Computed values

Compound & Symmetry & Case & Method & Remark & Result \\
\hline
adsorbed CH$_{2}$CC on Ru(0001) with preadsorbed CN at 3.9 per nm² & - & 1.02 nm² cell & RPBE//rev-vdW-DF2 & the same calculation in rev-vdW-DF2 missed its lab check on clean surfaces; the layer rearranges into a higher form than its reference, and a lower one may exist & formation energy referenced to gas-phase CH$_{4}$ and H$_{2}$ 4.56 eV; change in adsorption energy relative to the clean surface (positive = weaker binding) 0.51 eV \\
amorphous In-Ga-Zn-O (In:Ga:Zn = 1:1:4) & - & O atom (bonded to 1 In, 1 Ga and 1 Zn; 3.27 Å from the defect) at interstitial H (charge +1; as a hydroxyl; nearest metals Zn at 2.3 Å, Zn at 2.4 Å, Zn at 2.4 Å, In at 2.5 Å and Zn at 2.6 Å) & HSE06 on r2SCAN geometries & such values missed their lab check; a learned potential made the glass; includes a lasting rearrangement of the glass & C_Q(¹⁷O) 5.71 MHz \\
the gas-phase reaction AlH2(OMe) → AlH(OMe) + H & - & - & PBE0-D3(BJ) & - & interatomic distance from aluminum to the hydrogen atom of the leaving ligand in the reactant 1.584 angstrom; summed Wiberg-Mayer bond order to the departing ligand 0.89; relaxed force constant of the dissociating bond 211 N/m; net charge on the dissociating ligand in the undissociated reactant from Bader analysis -0.74 e; non-ZPE-corrected dissociation energy to fragments in their unrelaxed geometries 348 kJ mol⁻¹ \\
the reaction SiH* → H* + Si* on Rh(211) & - & - & harmonic transition-state theory on r2SCAN+rVV10//rev-vdW-DF2 & the same calculation in rev-vdW-DF2 missed its lab check on barriers; the slab's lower magnetic state isn't used & log10 of the forward rate coefficient in s⁻¹ at 200 °C 13.0; log10 of the forward rate coefficient in s⁻¹ at 300 °C 13.1; log10 of the forward rate coefficient in s⁻¹ at 400 °C 13.1; log10 of the reverse reaction rate per site in s⁻¹ at unit coverages and 300 °C 9.6 \\
ionizing collision of an electron with a free MgCl(NH$_{2}$) molecule producing Mg(NH$_{2}$) + Cl⁺ + 2e & - & - & CCSD(T)//ωB97X-D3(BJ) & not checked against measurements & 0 K thermochemical threshold energy 17.76 eV \\
gas-phase dissociative ionization e⁻ + MoO2Et → Mo(O)Et + O⁺ + 2 e⁻ & - & - & r2SCAN-D4//ωB97X-D3(BJ) & not checked against measurements & 0 K thermochemical threshold energy 20.67 eV \\
amorphous HfO2 with 6.7 OH per nm² & - & (ethylcyclopentadienyl)(pyrrolyl)ruthenium adsorbed, 1.19 nm² cell & transition-state theory on r2SCAN+rVV10 & not checked against measurements; one patch of a glass that a learned potential made & Arrhenius E$_{a}$ for molecular desorption at 250 °C 1.77 eV; log10(ν$_{des}$ / s⁻¹) for desorption of the intact molecule at 250 °C 18.7; log10(k$_{des}$/s⁻¹) for molecular desorption at 150 °C -2.4; log10(k$_{des}$/s⁻¹) for molecular desorption at 250 °C 1.6; log10(k$_{des}$/s⁻¹) for molecular desorption at 350 °C 4.4; log10(k$_{des}$/s⁻¹) for molecular desorption at 450 °C 6.3 \\
a-SiO$_{2}$ & - & one CH4 molecule, at one cell's bottleneck, in a ring of 9 Si and 9 O atoms, centred 2.05 Å from the nearest atom of the undisturbed glass, closest contact H to O 1.96 Å & r2SCAN on r2SCAN+rVV10 geometries & not checked against measurements; a learned potential made the glass & energy barrier for permeation from the gas phase to the highest saddle point on the most favourable path through the glass 1.80 eV; energy barrier for diffusion along the easiest path through the glass (highest point minus lowest-energy site) 1.94 eV \\
InSb & F$\bar{4}$3m, No. 216 & in tension along [100], other stresses relaxed & r2SCAN meta-GGA & - & volumetric strain at a tensile strain of 30% 11.2 %; volumetric strain at a tensile strain of 32.5% 10.9 % \\
Cl at the Cu(111)/α-quartz SiO$_{2}$(0001) coincidence interface with O-terminated SiO$_{2}$ & - & substituting for Cu 0.2 Å from the interface plane, one solute atom per 0.66 nm², matched at 4:1 surface cells, rotated by 0°, SiO2 strained by 2.8% and 2.8% & r2SCAN meta-GGA & not checked against measurements; an idealized interface, with no sites tried inside the SiO2; the solute relaxes over 1 Å off that site & solute binding energy relative to a substitutional site in bulk Cu, negative if bound -1.61 eV \\
bixbyite In$_{2}$O$_{3}$ & Ia$\bar{3}$, No. 206 & point defect Cu$_{\mathrm{In}}$, charge +1, spin 3/2, on the In site with 6 O at a mean 2.18 Å, about C1 symmetry, nucleus: In with 6 O at 2.11 to 2.26 Å, 3.97 Å from the atom with the most spin & HSE06 hybrid DFT & the ground state is unsure; the isotropic part lacks core polarization & isotropic hyperfine coupling constant a$_{iso}$ for ¹¹⁵In -52.4 MHz; ¹¹⁵In dipolar hyperfine coupling T (A∥ = A$_{iso}$ + 2T) -1.12 MHz \\
V_O defect decorated with H and F in the vicinity of the a-SiO$_{2}$-on-a-InGaZnO$_{4}$ interface (structural model 2) & - & 0.5 Å into the amorphous InGaZnO4 from interface 2 & r2SCAN meta-GGA & one site in one model; this method missed its lab check & O–H separation at charge state +2 0.974 angstrom; ν̃_harm(O-H), charge state +2 3608 cm⁻¹; anharmonic ν̃(O–H) stretch, charge state +2 3410 cm⁻¹; harmonic O–D stretching frequency, charge state +2 2627 cm⁻¹; O-D local vibrational mode (LVM) frequency with anharmonic correction, charge state +2 2521 cm⁻¹ \\
aqueous cleavage of the Si-Sb bond of SiH2(OH)-SbH2 (a cluster model of antimony-doped silicon) by HF2⁻ & - & 3 further explicit waters, etchant at 1 mol/L, associative path & ωB97M-V/C-PCM//B3LYP-D4 & this method missed its lab check; in ωB97M-V/SMD it lies below a neighboring minimum, so is no barrier from that side & ΔG(TS2, Si–Sb cleavage + H transfer) vs. separated reactants at 25 °C 15.1 kJ mol⁻¹ \\
isolated neutral As–In atom pair & - & lowest electronic state found, head-on collision, by centre-of-mass energy & scalar-relativistic PBE0 & not checked against measurements & apsis of the collision at 1000 eV 0.650 angstrom; apsis of the collision at 3000 eV 0.4641 angstrom \\
amorphous In-Ga-Zn-O (In:Ga:Zn = 1:3:6) & - & Zn atom (bonded to 5 O; to 4 O without the defect; 3.76 Å from the defect) at interstitial H (charge -1; as H on metal; nearest metals Ga at 1.6 Å, Zn at 1.9 Å, Zn at 2.6 Å, Ga at 2.7 Å and Ga at 3.1 Å) & HSE06 on r2SCAN geometries & such values missed their lab check; a learned potential made the glass; usually not the lowest form at this charge & zinc-67 quadrupolar coupling C_Q 23.9 MHz \\
amorphous In-Ga-Zn oxide (In:Ga:Zn = 4:1:1) & - & O atom (bonded to 3 In and 1 Ga; 3.99 Å from the defect) at interstitial H (charge -1; as a hydroxyl; nearest metals In at 2.4 Å, In at 2.5 Å, In at 2.8 Å, In at 2.9 Å and In at 2.9 Å) & r2SCAN meta-GGA & not checked against measurements; a learned potential made the glass; it may ionize in a larger cell; metals trap two of the electrons, and in HSE06 such forms are almost never as stable as charge +1; includes a lasting rearrangement of the glass; without the cell's charged background, about 0.2 eV higher per unit of positive charge; with the core hole its sign may differ & initial-state O 1s binding energy relative to the average for oxygen in the defect-free film -0.07 eV; O 1s binding energy shift without final-state effects, relative to the same atom in the absence of the defect 0.07 eV \\
(10$\bar{1}$4) NiCl$_{2}$ & - & reaction Ni(CH3CN)* + 2 Cl* → Ni vacancy + NiCl2(CH3CN)(g) at a top Ni atom (originally bonded to 5 Cl), 1.44 nm² cell & r2SCAN+rVV10 & not checked against measurements & ΔE$_{des}$ of the etch product 3.31 eV \\
TaI$_{5}$* + AlI$_{2}$* → TaI$_{4}$* + AlI$_{3}$* step on the (110) surface of Al$_{3}$Ta with Al termination & - & - & rev-vdW-DF2 & this method puts whole depositions too far uphill & reaction energy with each species adsorbed separately -1.62 eV \\
an intermediate of the gas-phase ligand exchange NbF5 + AlH3 → NbHF4 + AlH2F & - & singlet, with both the old and the new bonds & r2SCAN-D4//ωB97X-D3(BJ) & not checked against measurements & enthalpy at 298 K with respect to the infinitely separated reactants -126.6 kJ mol⁻¹ \\
a-Si$_{2}$N$_{2}$O & - & reaction Si-N + H2O → Si-OH + H-N of one molecule with one Si-N bond, at one 1.79 Å bond picked for a low transition state, with the attacked Si bonded to 4 N, and the leaving N to 3 Si at angles of 93° and 156° to the bond & rev-vdW-DF2 on r2SCAN+rVV10 geometries & barely checked against measurements; a learned potential made the glass; probably about 0.2 eV too low, to judge by coupled cluster on molecules & relative TS energy ΔE$_{TS}$ (w.r.t. the gas-phase reactant and guest-free glass) 0.13 eV; activation energy relative to the molecule's lowest-energy state next to the bond 0.50 eV \\
gas-phase reaction Al(dmap)(CH3)2 → Al(CH3N(CH2)CH2CH(CH3)O)(CH3) + CH4 & - & dmap: 1-dimethylamino-2-propoxide & CCSD(T)//PBE0-D3(BJ) & the same calculation in ωB97M-V missed its lab check on main-group barriers & transition-state enthalpy relative to reactants at 298 K, one step 249.4 kJ mol⁻¹ \\
defect pyrochlore SrCeO$_{3}$ & - & stress-free, space group Cm & HSE06 on r2SCAN+rVV10 geometries & not checked against measurements; the defect-pyrochlore cell is probably only metastable; the defect-pyrochlore cell is partly reconstructed; the defect-pyrochlore cell's phonons weren't tested & computed band gap 3.4 eV \\
the gas-phase reaction CH3CH(CH3)NCHCHNC(CH2)CH3 → CH3CHNCHCHNC(CH2)CH3 + CH3 & - & - & optB88-vdW//PBE0-D3(BJ) & - & enthalpy of reaction at 298 K 261.0 kJ mol⁻¹ \\
gas-phase ion-pair formation e⁻ + Et2S → CH3CH2SCH2⁺ + CH3⁻ + e⁻ & - & parent molecule: diethyl sulfide & ωB97M-V//ωB97X-D3(BJ) & not checked against measurements & 0 K thermochemical threshold energy 10.21 eV \\